Compound  Space group  experiment  Theory  Remark  Result
monoclinic americium disulfide  P2₁/m, #11  -  PBEsol+SOC  not the ground state  calculated E_gap 0.00 eV
tetragonal Sc₅Bi₄S  I4/mmm, #139  -  r2SCAN meta-GGA  -  ΔE_f -1.04 eV per atom
ε-triiron nitride  -  saturation moment per atom 1.51 μB (average per Fe atom)  SCAN  -  net spin moment 1.70 Bohr magnetons per atom
Ag4CuAl3  P2/m  -  DFT (PBEsol)  -  volume 15.5 Å³ per atom